{"formula": "SrHfCl6", "sg": "Fddd", "xc": "PBE", "magnetization M [Bohr magnetons per atom]": 0.00}
{"formula": "CaSn(BO3)2", "sg": "P-31c", "xc": "r²SCAN", "magnetization M [Bohr magnetons per atom]": 0.00}
{"formula": "KGaSn2Se6", "sg": "P1", "xc": "r2SCAN+rVV10", "magnetization M [Bohr magnetons per atom]": 0.00}
{"formula": "RbLa2CuS6", "sg": "Imm2", "xc": "r2SCAN+rVV10", "magnetization M [Bohr magnetons per atom]": 0.00}
{"formula": "TiSi2O6", "sg": "I4/mmm", "xc": "r²SCAN", "magnetization M [Bohr magnetons per atom]": 0.00}
{"formula": "LiTa2O5(OH)", "sg": "Pmn21", "xc": "r2SCAN+rVV10", "magnetization M [Bohr magnetons per atom]": 0.00}
{"formula": "LaLuAl2O6", "sg": "Pmc2_1", "xc": "r²SCAN", "magnetization M [Bohr magnetons per atom]": 0.00}
{"formula": "Na3YV2O8", "sg": "P-3m1", "xc": "r2SCAN+rVV10", "magnetization M [Bohr magnetons per atom]": 0.00}
{"formula": "TlRhSn2S6", "sg": "P-31m", "xc": "r2SCAN+rVV10", "magnetization M [Bohr magnetons per atom]": 0.00}
{"formula": "RbNaHg2Cl6", "sg": "Pmn2_1", "xc": "r2SCAN+rVV10", "magnetization M [Bohr magnetons per atom]": 0.00}
{"formula": "Li7Zn6Pb3", "sg": "P-43m", "xc": "r²SCAN", "magnetization M [Bohr magnetons per atom]": 0.00}
{"formula": "KNa5Bi2", "sg": "I4_1/amd", "xc": "r2SCAN+rVV10", "magnetization M [Bohr magnetons per atom]": 0.00}
{"formula": "Ac2NiCoO6", "sg": "R-3", "xc": "PBE+U", "magnetization M [Bohr magnetons per atom]": 0.30}
{"formula": "PtTl3I", "sg": "Pm-3m", "xc": "r2SCAN+rVV10", "magnetization M [Bohr magnetons per atom]": 0.00}
{"formula": "NaRhF6", "sg": "R-3", "xc": "r²SCAN", "remark": "the magnetic order is undecided", "magnetization M [Bohr magnetons per atom]": 0.00}
{"formula": "Zr2Cu4Zn", "sg": "R-3m", "xc": "r²SCAN", "remark": "the magnetic order is undecided", "magnetization M [Bohr magnetons per atom]": 0.04}
{"formula": "La2O2(TeO3)", "sg": "P2_1", "xc": "PBE", "magnetization M [Bohr magnetons per atom]": 0.00}
{"formula": "PbB2O3F2", "sg": "P6_3cm", "xc": "r2SCAN+rVV10", "magnetization M [Bohr magnetons per atom]": 0.00}
{"formula": "lutetium cobalt oxide", "sg": "Pnma", "xc": "r2SCAN+U+rVV10", "remark": "the magnetic order is undecided", "magnetization M [Bohr magnetons per atom]": 0.00}
{"formula": "TlTaSe3", "sg": "Pnma", "xc": "r2SCAN+rVV10", "magnetization M [Bohr magnetons per atom]": 0.00}
{"formula": "CsC2N2I3", "sg": "Pmmn", "xc": "r2SCAN+rVV10", "magnetization M [Bohr magnetons per atom]": 0.00}
{"formula": "sodium bisulfide", "sg": "Ama2", "xc": "r²SCAN", "magnetization M [Bohr magnetons per atom]": 0.00}
{"formula": "Ca2PN3", "sg": "Cmc2_1", "xc": "PBE", "magnetization M [Bohr magnetons per atom]": 0.00}
{"formula": "Ce5Pa", "sg": "I4_1/amd", "xc": "r²SCAN", "magnetization M [Bohr magnetons per atom]": 0.00}